DFT results

Q: What does LAK give for rock-salt titanium mononitride in Fm-3m, No. 225 (biaxially strained by +1.2% in the (111) plane)?
A: The calculated band gap is 0.00 eV.
As measured, unstrained TiN (rock-salt (B1), Fm-3m) has a band gap of 0 eV (a metal, no gap).

Task: estimate the PBEsol result for trigonal ordered Si0.5Ge0.25Sn0.25 in P3m1, No. 156 (P = 1 GPa).
Answer: calculated band gap 0.00 eV